MgYCu4 in F-43m, no. 216, on the lattice of MgYCo4; r2SCAN+rVV10; average DOS within approximately ±0.2 eV of the Fermi level 0.422 states/eV per atom
VSe2 in P63mc; rVV10+SOC; average DOS within approximately ±0.2 eV of the Fermi level 0.524 states/eV per atom; max. atomic spin moment ms 0.800 Bohr magnetons; highest atom-resolved orbital moment mL in absolute value 0.013 Bohr magnetons
Au4Zn2Al in I4/mmm, no. 139; optB86b-vdW; average DOS within approximately ±0.2 eV of the Fermi level 0.293 states/eV per atom
ZnSiAs2 in R3m; MGGAC; average DOS within approximately ±0.2 eV of the Fermi level 0.038 states/eV per atom
ZnSnAsSb in R3m, no. 160; BEEF-vdW; average DOS within approximately ±0.2 eV of the Fermi level 0.042 states/eV per atom
V4TiC4 in I4/m, no. 87; revTPSS; average DOS within approximately ±0.2 eV of the Fermi level 0.569 states/eV per atom
Ta2NbAsP2 in Amm2, no. 38; LDA (VWN); average DOS within approximately ±0.2 eV of the Fermi level 0.185 states/eV per atom
Nb2Pb in I4/mmm, no. 139; LDA+SOC; average DOS within approximately ±0.2 eV of the Fermi level 0.477 states/eV per atom; average vF 4.280 10⁵ m/s
V3S2 in I4/mmm, no. 139; r2SCAN+D3(BJ); average DOS within approximately ±0.2 eV of the Fermi level 0.636 states/eV per atom; VRH shear modulus G 63.95 GPa; aggregate Young's modulus Y (VRH) 153.7 GPa; stiffness matrix element C11 346.1 GPa; stiffness matrix element C12 87.56 GPa; stiffness matrix element C13 20.59 GPa
MnCo2In in Fm-3m, no. 225; HSE06; average DOS within approximately ±0.2 eV of the Fermi level 0.240 states/eV per atom; spin polarisation in the vicinity of the Fermi level 0.14 %; max. atomic spin moment ms 4.176 Bohr magnetons
CoPt2Al4 in R-3m, no. 166, +1.2% biaxial strain in the (0001) plane; AM05; average DOS within approximately ±0.2 eV of the Fermi level 0.194 states/eV per atom; strain energy 4.154 meV per atom; average of the two in-plane principal stresses (tension taken as positive) 3.861 GPa
LaRhSi in P4/nmm, no. 129; r2SCAN+SOC; average DOS within approximately ±0.2 eV of the Fermi level 0.758 states/eV per atom
TiCoAgCu in P4mm, at 4 GPa; r2SCAN+rVV10; average DOS within approximately ±0.2 eV of the Fermi level 0.856 states/eV per atom; average vF 2.353 10⁵ m/s
Pt5Cd in C2/m, no. 12, on the lattice of Pt5Zn; PBEsol; average DOS within approximately ±0.2 eV of the Fermi level 1.008 states/eV per atom
NaTiSe2 in I-4m2, no. 119; SCAN+rVV10; average DOS within approximately ±0.2 eV of the Fermi level 0.439 states/eV per atom; average vF 1.902 10⁵ m/s; spin polarisation in the vicinity of the Fermi level 99.50 %; max. atomic spin moment ms 0.905 Bohr magnetons
ordered Zr0.5Hf0.5N in P-6m2, no. 187, on the lattice of ZrMoN2; LDA; average DOS within approximately ±0.2 eV of the Fermi level 0.301 states/eV per atom; average vF 5.211 10⁵ m/s